Computed values

We ran r2SCAN molecular dynamics on a recoiling O atom in InGaZnO4 (layered, Ga/Zn-ordered structure, axes b < a < c, bonded to 3 In and 1 Zn, 182-atom cell at 0 K, kicked along [0.04 1 0.49], 31° from pointing at a bonded neighbour, on a line that passes 1.1 Å from the O atom 2.6 Å ahead, one trajectory after a recoil of 20.6 eV) (remark: may be off, as a trajectory didn't conserve energy well) and found that its time of maximum potential energy is 94.8 fs, its distance of the primary knock-on atom (PKA) from its initial position when the potential energy is highest is 3.91 angstrom, its minimum Ga–Ga pair separation r_min attained in the simulation box is 2.77 angstrom, its minimum Ga–In distance reached in the cell is 3.20 angstrom, its minimum Ga–O distance reached in the cell is 1.66 angstrom and its minimum Ga–Zn distance reached in the cell is 2.75 angstrom.
When the In knock-on in ordered In0.5Ga0.5As (CuAu-ordered zinc blende structure, bonded to 4 As, 144-atom cell at 0 K, kicked along [-0.52 -0.3 1], 24° from pointing at a bonded neighbour, on a line that passes 1.1 Å from the As atom 2.4 Å ahead, one trajectory after a recoil of 17.2 eV) is calculated with r2SCAN molecular dynamics, the time of maximum potential energy is 220.5 fs, the distance of the primary knock-on atom (PKA) from its initial position when the potential energy is highest is 3.32 angstrom, the minimum As–As pair separation r_min attained in the simulation box is 2.21 angstrom, the minimum As–Ga distance reached in the cell is 2.25 angstrom, the minimum As–In distance reached in the cell is 1.89 angstrom and the minimum Ga–Ga pair separation r_min attained in the simulation box is 3.41 angstrom.